When BaRu₂GeP (I4mm) is calculated with BLYP (remark: doubtful: it includes the strain energy of another functional's geometry), the ΔHf is -0.7 eV per atom.

We ran HSE06+D3 on MoSe2 (P-6m2) (at 4 GPa) and found that its average volume per atom is 19 Å³ per atom.

We ran PBEsol+DMFT on FeNi₃Cu₄ (I4/mmm) (pressurized to 15 GPa) and found that its maximum long-time d-shell magnetic moment in the paramagnetic phase is 2.368 μ_B and its largest equal-time local magnetic moment of any d shell is 2.594 μ_B.

When Cu₂SnTe₃ (Imm2) (+1.5% equibiaxial strain in (010)) is calculated with SevenNet-l3i5 (machine-learned potential), the ΔE vs. the undeformed cell is 2.766 meV per atom and the average of the two in-plane principal stresses (tension taken as positive) is 1.003 GPa.